Calculated properties

Calculations on Al(N(CH3)2)Cl* → Al(N(CH3)2)* + Cl* on the Al/Ru-terminated RuAl(110) surface with rev-vdW-DF2 yield a Al-Cl distance in the transition state (breaking bond) of 2.54 Å, a magnitude of the transition state's imaginary frequency (rigid slab) of 50 cm-1, a net Bader charge on the adsorbate in the transition state of 0.23 e and a zero-point correction to the forward barrier of -0.01 eV.
With PBEsol + non-self-consistent spin-orbit coupling on rescaled r2SCAN geometries, we obtain for an isolated 1.25 nm thick (110) slab of PtAl2 [Fm-3m, cubic] (number of atomic layers N = 6) a density of states at the Fermi level of 0.495 states/(eV atom).
With PBEsol on r2SCAN geometries, we obtain for Au impurity in Mo2C [Pbcn, orthorhombic] (Δμi ≤ 0 and vacancy E_f ≥ 0 as the only bounds on the rich limits, no limits from other compounds) (remark: not checked against measurements) an equilibrium activation energy of diffusion as an interstitial, from its most stable site (Mo-rich) of 4.65 eV and an equilibrium activation energy of diffusion as an interstitial, from its most stable site (C-rich) of 4.95 eV.
Calculations on the reaction Si-H + H2S → Si-SH + H2 of one molecule with one Si-H bond in hydrogenated amorphous silicon, with 10% H (modelled as H12Si108) (lowest found in a search over such bonds) with r2SCAN on r2SCAN+rVV10 geometries (remark: barely checked against measurements; a learned potential made the glass; some cells of the glass have a lower form; probably about 0.2 eV too low, to judge by coupled cluster on molecules; a higher saddle may lie on the way; the gap nearly closes, so one determinant may be unreliable) yield a transition-state energy (relative to the free gas and the empty glass) of 1.22 eV.
Calculations on an In atom (bonded to 5 O at 2.05 to 2.31 Å) in a-InZnO (In:Zn = 2:1) (melt-quench model no. 8, without defects) with DFT (r2SCAN) (remark: such values missed their lab check, which had only other elements; a learned potential made the glass) yield a quadrupole coupling C_Q of ¹¹⁵In of 241 MHz and a field-gradient asymmetry η of 0.54.
Calculations on the reaction CH3OH* → CH3* + OH* on Ru(0001) precovered with 2.9 PF3 per nm² (1.02 nm² cell) with harmonic transition-state theory on r2SCAN+rVV10//rev-vdW-DF2 (remark: the same calculation in rev-vdW-DF2 missed its lab check on clean surfaces' barriers; the program warned about an electronic state) yield a log10 of the forward rate constant in s⁻¹ (200 °C) of -3.2, a log10 of the forward rate constant in s⁻¹ (300 °C) of -0.3, a log10 of the forward rate constant in s⁻¹ (400 °C) of 1.8, a log10 of the backward rate constant in s⁻¹ (300 °C, per site at unit coverages) of -9.4 and a log10 of the reaction probability per collision from the gas (300 °C, if the layer doesn't block it) of -7.6.
Calculations on bond cleavage in N2O* yielding N2* and O* on the (110) facet of Mo after preadsorption of 2.3 C5H4Et per nm² (surface cell area 1.75 nm²) with r2SCAN+rVV10//rev-vdW-DF2 (remark: not checked against measurements; an adsorbed state may be short-lived; it may split as it lands) yield a reaction energy (each species adsorbed separately) of -3.04 eV.
With HISS + one-dimensional multiphonon theory with HSE06 coupling, we obtain for a magnesium–nitrogen defect pair (MgZn–NO) in InGaZnO4 [P2/m, monoclinic] (no cation disorder, O site with first shell of 2 Ga + 2 Zn at mean distance 2.03 Å, net spin moment 1 μB in charge state 0 and 0 μB in charge state -1) (remark: the pair isn't bound at some charges; other routes probably dominate; depends on where the coupling is taken; such values missed their lab check badly, and real capture can be far faster) a direct multiphonon capture cross-section at 300 K (hole capture at charge -1) of 1.1e-17 cm².
Calculations on titanium in an interstitial position (Ti_i) in 2H-MoTe2 [P63/mmc, hexagonal] with DD-RSH-CAM (remark: a lower state may be missing; less sure for a partly filled d or f shell; a charge may not be stable; this method missed its lab check) yield a transition level above valence band (+2/0) of 0.27 eV, a transition level below conduction band (+2/0) of 0.87 eV, a transition level above valence band (-1/-2) of 1.09 eV and a transition level below conduction band (-1/-2) of 0.05 eV.
Calculations on a Ta atom (bonded to 1 O at 2.03 Å and 4 N at 2.15 to 2.27 Å; 2.3 Å from the defect's centre; in the electrode's outer plane) at an N vacancy (in the electrode's outer plane) in a stack of metal-insulator-metal stack (amorphous Al2O3, TaN(001) electrodes, O excess of 4.8 atoms/nm²) with r2SCAN ΔSCF (remark: atoms' shifts narrowly missed their lab check; one small model of the interface; the stack has a lower, rebuilt form) yield a core-level Ta 4f binding-energy shift (relative to the same atom without the defect) of -0.40 eV.
With rev-vdW-DF2, we obtain for Rh(cyclo[CH2CH2CHCHCH2CHCHCH])(EtCp) on the Rh(100) surface (remark: a bond is so stretched that an adsorbate may be little more than its pieces) a shortest bond from adsorbate Rh to surface Rh of 2.59 Å, a shortest bond from adsorbate C to surface Rh of 2.11 Å, a shortest bond from adsorbate H to surface Rh of 1.85 Å, a longest C-C bond length within the adsorbate of 1.54 Å, a Rh-H bond length within the adsorbate of 1.96 Å and a longest C-H bond length within the adsorbate of 1.17 Å.
With r2SCAN ΔSCF, we obtain for a chlorine–silicon defect pair (ClC–SiC) in 4H-SiC (4H polytype, charge +3, on the C site with 4 Si at 1.89 Å, atom: C with 4 Si at 1.82 to 1.91 Å, 3.2 Å from the defect) (remark: such values missed their lab check) a core-level C 1s binding-energy shift (relative to the same site in the perfect crystal) of 1.39 eV, a core-level C 1s binding-energy shift (relative to the mean over C's sites in the perfect crystal) of 1.36 eV, an initial-state part of the C 1s shift (relative to the same site in the perfect crystal) of 1.40 eV and a final-state (screening) part of the C 1s shift (relative to the same site in the perfect crystal) of -0.01 eV.
Calculations on the surface reaction Si2H6* → SiH3SiH2* + H* on the (111) face of NiSi with mixed Ni–Si termination and 1.9 preadsorbed OCH(CH3)CH2N(CH3)2 per nm² (1.54 nm² cell, dmap: 1-dimethylamino-2-propoxide) with optB88-vdW//rev-vdW-DF2 (remark: the same calculation in rev-vdW-DF2 missed its lab check on clean surfaces' barriers; the layer has a lower arrangement that the search missed; the surface itself rearranges) yield an energy of the transition state relative to the gas-phase reactant of -0.34 eV.
Calculations on the reactant complex of the gas-phase abstraction Co(tmeda)Cl2 + NH2 → Co(CH3N(CH2)CH2CH2N(CH3)CH3)Cl2 + NH3 (triplet; tmeda: tetramethylethylenediamine) with PW6B95-D3(BJ)//ωB97X-D3(BJ) (remark: not checked against measurements; spin-contaminated) yield an enthalpy at 298 K relative to the separated reactants of -82.9 kJ/mol.
Calculations on a sodium–vacancy defect pair (NaCu–VCu) in Cu2O [Pn-3m, cubic] (charge -1, atom: Cu with 2 O at 1.83 to 1.86 Å, 2.9 Å from the defect) with DFT (r2SCAN) yield a Bader charge of Cu (ground state) of 0.53 e and a change in the Bader charge of Cu (from the perfect crystal) of -0.02 e.
With r2SCAN ΔSCF, we obtain for a beryllium–vacancy defect pair (BeGa–VO) in beta-Ga2O3 [C2/m, monoclinic] (charge +1, on the O site with 3 Ga at 1.84 to 1.94 Å and the Ga site with 4 O at 1.84 to 1.87 Å, atom: Ga with 5 O at 1.89 to 2.02 Å, 2.2 Å from the defect) (remark: such values missed their lab check, which had only other elements) a core-level Ga 2p binding-energy shift (relative to the same site in the perfect crystal) of 0.86 eV, a core-level Ga 2p binding-energy shift (relative to the mean over Ga's sites in the perfect crystal) of 0.82 eV, an initial-state part of the Ga 2p shift (relative to the same site in the perfect crystal) of 0.93 eV and a final-state (screening) part of the Ga 2p shift (relative to the same site in the perfect crystal) of -0.07 eV.
Calculations on a C atom (in C2H6N; bonded to 3 H and N; one of 2 alike) of the adsorbed product of the step Hf(NMe2)4 → Hf(NMe2)3* + NMe2* on clean Ta(110) surface (areal coverage of 0.81 per square nanometer) with RPBE ΔSCF on r2SCAN+rVV10 geometries (remark: not checked against measurements; the product may have lower forms) yield a core-level C 1s binding-energy shift (relative to C bonded to 3 H and N in gaseous Hf(NMe2)4, a mean over 8 such atoms, after adding the adsorbate-free surface's work function) of -0.76 eV.
Calculations on W-doped InGaZnO4 (R3m, 4% of Ga sites, 4.9×10²⁰ cm⁻³) (Ga–Zn layer-segregated crystal, periodically repeated neutral dopant, fixed undoped r2SCAN cell, 3m-symmetric site, no spin–orbit coupling) with LAK on r2SCAN geometries (remark: not checked against measurements; another form is close in energy, and other methods may prefer it) yield a Fermi level above the conduction band edge (undoped host with as many electrons in rigid bands) of 0.762 eV and a density of states at the Fermi level (undoped host with as many electrons in rigid bands) of 1.2e+21 per eV per cm³.
Calculations on InAlP2 (P-4m2) with Te on 1.56% of the P sites (3.4×10²⁰ cm⁻³) (ordered alloy, periodic array of neutral dopants, at the undoped r2SCAN lattice, no spin-orbit coupling) with DFT (r2SCAN) (remark: the same calculation in HSE06 missed its lab check) yield a calculated change in the band gap on doping (between the host-like band edges) of -0.021 eV.
With optB86b-vdW on r2SCAN geometries, we obtain for vacancy-mediated migration of magnesium in ZrC [Fm-3m, cubic] (Zr sublattice, paired with V_Zr, rich limits at the elemental references or the onset of spontaneous vacancy formation, other compounds not considered) (remark: the same calculation in r2SCAN missed its lab check; a lower path may be missing; diffusion in real samples may be far faster) an activation energy of diffusion with equilibrium vacancies (Zr-rich) of 11.29 eV and an activation energy of diffusion with equilibrium vacancies (C-rich) of 10.11 eV.
Calculations on an N atom (in C9H17HfN2; bonded to 2 C and Hf; accepting an H bond from O; one of 2 alike) of the adsorbed product of the step O-H* + HfCp(NMe2)3 → O-Hf(C5H5)(NMe2)2* + HNMe2 on α-cristobalite SiO2(101) surface with 4.9 single silanol groups per nm² (areal coverage of 0.61 per square nanometer) with r2SCAN ΔSCF on r2SCAN+rVV10 geometries (remark: not checked against measurements; the product may have lower forms) yield a core-level N 1s binding-energy shift (relative to N bonded to 2 C and Hf in gaseous HfCp(NMe2)3, a mean over 3 such atoms) of 0.64 eV, an initial-state part of the N 1s shift (relative to N bonded to 2 C and Hf in gaseous HfCp(NMe2)3, a mean over 3 such atoms) of 1.11 eV and a final-state (screening) part of the N 1s shift (relative to N bonded to 2 C and Hf in gaseous HfCp(NMe2)3, a mean over 3 such atoms) of -0.47 eV.
Calculations on a gallium–gallium defect pair (GaZr–GaZr) in monoclinic ZrO2 (charge -1, spin 1/2, about C1 symmetry, nucleus: Zr with 7 O at 2.03 to 2.29 Å, 2.2 Å from the atom with the most spin) with hybrid DFT (HSE06) (remark: this charge is never the stable one; the isotropic part is numerically unsure by about 3 MHz; the isotropic part lacks core polarization) yield an isotropic ⁹¹Zr hyperfine coupling a of 2.51 MHz.
Calculations on an O atom (bonded to 2 In and 1 Ga; to 3 In and 1 Ga without the defect; 2.89 Å from the defect) at an O vacancy holding one H (charge -1; as H on metal; the missing O was bonded to 1 In and 2 Ga; nearest metals Ga at 1.7 Å, In at 2.0 Å, Ga at 3.0 Å, Ga at 3.5 Å and Ga at 3.5 Å) in a-InGaO (In:Ga = 1:1) with HSE06 on r2SCAN geometries (remark: such values missed their lab check; a learned potential made the glass; it may ionize in a larger cell; metals trap two of the electrons, and in HSE06 such forms are almost never as stable as charge +1; includes a lasting rearrangement of the glass) yield a quadrupole coupling C_Q of ¹⁷O of 4.60 MHz.
With optB88-vdW//rev-vdW-DF2, we obtain for the reaction Ti(CH2)(CH3)Cp2* → Ti(CH3)Cp2* + CH2* on N/Ti-terminated TiN(100) (remark: this method puts whole depositions too far uphill) a reaction energy (each species adsorbed separately) of 0.23 eV.